Simulation summary

We ran HSEsol on the (11-20) surface of KZnSb [P-6m2] (11.2 Å film) and found that its electron affinity is 2.81 eV.

When the orthorhombic AlGaAsSb (100) surface [No. 25] (d_slab = 18.8 Å) is calculated with HISS, the electron affinity is 3.95 eV.

When the orthorhombic TlCs2Sb (100) surface [No. 44] (d_slab = 13.8 Å) is calculated with DFT-PBEsol, the electron affinity is 1.70 eV.

When the tetragonal LuLiS2 (101) surface [No. 141] (d_slab = 9.5 Å) is calculated with r²SCAN+D3(BJ), the electron affinity is 3.18 eV.

When the rhombohedral ordered PbSe0.5Te0.5 (11-20) surface [No. 160] (d_slab = 8.7 Å) is calculated with DFT-HSE06, the electron affinity is 3.21 eV.

We ran DFT-PBEsol on the tetragonal AgRaPoF (101) surface [No. 129] (d_slab = 8.4 Å) and found that its electron affinity is 2.23 eV.

We ran DFT-r2SCAN on a thin (001)-oriented layer of ordered Mg0.2Cd0.8O (slab thickness of about 9 Å) and found that its electron affinity is 4.15 eV.

When a 2D form of tetragonal PbIn2F4 [No. 139] (2L) is calculated with rVV10, the electron affinity is 3.34 eV.

When a 2D form of monoclinic BiSc2SbTe6 [No. 8] (2L) is calculated with TASK (remark: doubtful), the electron affinity is 4.15 eV.

We ran DFT-PBEsol on the tetragonal cadmium silicon diphosphide (110) surface [No. 122] (d_slab = 10.0 Å) and found that its electron affinity is 4.45 eV.

When a 2D form of rhombohedral InSnSbTe4 [No. 160] (2L) is calculated with rev-vdW-DF2 (remark: doubtful), the electron affinity is 5.28 eV.

We ran mTASK on a 2D form of 4H-cadmium dibromide (1-layer slab) and found that its electron affinity is 2.47 eV.